- L12 Pt3Fe: HSE06 hybrid DFT net magnetic moment μ 1.35 Bohr magnetons per atom [lab value: Pt3Fe (disordered fcc, Fm-3m): saturation moment per atom 1 μB (disordered by cold working, low temperature)]
- alpha-Mn3O4: AM05 (remark: in its own antiferromagnetic order) net magnetic moment μ 0.00 Bohr magnetons per atom [lab value: saturation moment per atom 0.264 μB (body-centred tetragonal, 0 K)]
- Ta (Im-3m): LAK net magnetic moment μ 0.00 Bohr magnetons per atom
- Ru4CeSb12 (Im-3, #204): DFT (PBEsol) (remark: in its own antiferromagnetic order) net magnetic moment μ 0.00 Bohr magnetons per atom
- Sn3Ce (Pm-3m, #221): BLYP (remark: in its own antiferromagnetic order) net magnetic moment μ 0.00 Bohr magnetons per atom
- Th2S3 (Pnma, #62): revTPSS net magnetic moment μ 0.00 Bohr magnetons per atom
- cubic Laves phase Zn2Hf: optB88-vdW net magnetic moment μ 0.23 Bohr magnetons per atom
- Ga2EuSe4 (Fddd, #70): r2SCAN meta-GGA net magnetic moment μ 0.00 Bohr magnetons per atom
- olivine Co2SiO4: PBE0 net magnetic moment μ 0.21 Bohr magnetons per atom
- perovskite FeErO3: PBE+D3 (remark: in its own antiferromagnetic order; 4f moments left out) net magnetic moment μ 0.00 Bohr magnetons per atom
- cementite (Fe3C) (Pnma): OFR2 net magnetic moment μ 1.47 Bohr magnetons per atom [lab value: saturation moment per atom 1.2 μB (cementite, 291 K, average per Fe atom at 18 C)]
- TmPt3 (Pm-3m): B3LYP (remark: 4f moments left out) net magnetic moment μ 0.00 Bohr magnetons per atom
- MnP-type IrSi: B3LYP net magnetic moment μ 0.00 Bohr magnetons per atom
- GdCd4O10B3 (Cm, #8): HSE06 hybrid DFT (remark: in its own antiferromagnetic order) net magnetic moment μ 0.00 Bohr magnetons per atom
- Mn5Si3-type Ti5Si3: LAK net magnetic moment μ 0.00 Bohr magnetons per atom
- perovskite OsNaO3: HSEsol (remark: in its own antiferromagnetic order) net magnetic moment μ 0.00 Bohr magnetons per atom
- Magnéli phase Ti4O7: RPBE (remark: in its own antiferromagnetic order) net magnetic moment μ 0.00 Bohr magnetons per atom
- cubic Laves phase V2Hf: optB88-vdW net magnetic moment μ 0.00 Bohr magnetons per atom
- Bi3FeMo2O12 (C2/c): RPBE (remark: in its own antiferromagnetic order) net magnetic moment μ 0.00 Bohr magnetons per atom
- Heusler SnVNi2: B3LYP (remark: in its own antiferromagnetic order) net magnetic moment μ 0.00 Bohr magnetons per atom
- LaNi12B6 (Cmc21): BLYP net magnetic moment μ 0.00 Bohr magnetons per atom
- monoclinic CuO: r2SCAN+rVV10 (remark: in its own antiferromagnetic order) net magnetic moment μ 0.00 Bohr magnetons per atom
- Magnéli phase V5O9: r2SCAN meta-GGA net magnetic moment μ 0.50 Bohr magnetons per atom
- MnP-type CrAs: vdW-DF-cx (remark: in its own antiferromagnetic order) net magnetic moment μ 0.00 Bohr magnetons per atom [lab value: CrAs (zincblende, F-43m): saturation moment per atom 1.5 μB (film, 300 K, epitaxial on GaAs(001), field in plane, SQUID magnetometry)]